| formula | space group | system | method | remark | result |
|---|---|---|---|---|---|
| AgPN₂ | I4̄2d | - | RS-DDH | - | theoretical band gap 3.58 eV |
| Mg₂Cd₃SeTe₄ | I4̄m2 | at p = 1 GPa | r²SCAN | without LO-TO splitting | top zone-centre optical mode 278 cm^-1 |
| Ca₂SrBa₃F₆ | C2/m | - | SevenNet-l3i5 (machine-learned potential) | doubtful: it relaxed to a cell whose proportions differ from the given one's by over 8% | Debye characteristic temperature from elastic data 190.3 K |
| Ti3Se2S4 | C2/m | at 1 GPa | BEEF-vdW | - | N(E) within ~0.2 eV of E_F 0.185 states/eV per atom |